transition-state theory on HSE06-D3(BJ)//r2SCAN+rVV10 gives RuO4 adsorbed on a full inhibitor layer of (dimethylamino)trimethylsilane (bound by SiMe3(NMe2) + H* → SiC3H9* + C2H7N; 0.7 per nm²) on methylated a-SiO<sub>2</sub> slab modeling SiOCH, bearing 2.8 Si-CH<sub>3</sub> groups and 1.4 OH groups per nm² (1.45 nm² slab cell, gas phase at 10 Pa) (remark: not checked against measurements; one patch of a glass that a learned potential made; the slab may have a lower form; with estimated vibrations) a base-10 logarithm of the equilibrium fractional coverage of the intact adsorbate at 250 °C, without reactions of -5.6.
r²SCAN predicts that F interstitial in amorphous InGaZnO<sub>4</sub> (cooling rate 3 K/ps) (site of a twofold-coordinated fluoride anion at charge -1, F–Ga and F–In distances of 2.07 and 2.12 Å respectively, Fermi energy at the conduction band edge, with respect to ½F<sub>2</sub>) (remark: a learned potential made the glass; not checked against measurements; one site in one model) has a defect formation energy, q = -1 of -3.13 eV.